Simulation summary

* WMoTe₄ (P6̄m2): rev-vdW-DF2 energy relative to the P-3m1 order -0.007 meV/atom
* Ba2CaTi3O9 (Cmm2): PBEsol electron effective mass 0.60 electron masses
* Zr₃GeO₈ (P2/m), using the Sn₃GeO₈ cell parameters: HSE06 calculated smallest direct gap 4.044 eV
* AuC6 (P6/mmm): optB88-vdW (remark: doubtful: it relaxed to a cell whose proportions differ from the given one's by over 8%) density of states within about 0.2 eV of the Fermi level 0.198 states/eV per atom
* KScTi₂O₆ (I4̄2m): PBEsol formation energy -3.0 eV per atom
* ZnSnBr₆, 2D sheet: PBE electron affinity 5.2 eV
* MgCdZn₂O₄ (Amm2), -1.6% uniaxial deformation along [010]: PBEsol hole mass (harmonic mean over directions) 0.507 m_e, energy relative to the unstrained cell 1.055 meV/atom, uniaxial stress, positive in tension -1.435 GPa
* Pb₄SSeTe₂ (Pmmm): PBE energy relative to the Pmm2 order 30.09 meV/atom
* Pt₂BeGe (Fm3̄m): PBE density of states within about 0.2 eV of the Fermi level 0.513 states/eV per atom, mean Fermi velocity 6.211 10⁵ m/s
* Mg₂SSe (R3m): PBEsol static dielectric constant 7
* spinel CdIn₂S₄: HSE06 calculated smallest direct gap 2.536 eV; vs expt.: smallest direct gap 2.62 eV (300 K, absorption)
* CuSb4 (Ccce): LDA formation energy 0.2 eV per atom
* hexagonal InGaO₃: MACE-MPA-0 (machine-learned potential) (remark: without LO-TO splitting) highest zone-center phonon 615 cm⁻¹
* Cr₄S₃OBr₄, 2D sheet: PBE+U largest spin moment on one atom 3.216 μB
* CsHgAs₃O₆ (R3), (0001) biaxial strain, ε_∥ = +2%, ε_⊥ = 0: r²SCAN (remark: doubtful) electron effective mass 1.15 electron masses
* BaCaZr₂O₆ (Cmmm): SevenNet-l3i5 (machine-learned potential) energy relative to the P4/mmm structure -17.95 meV/atom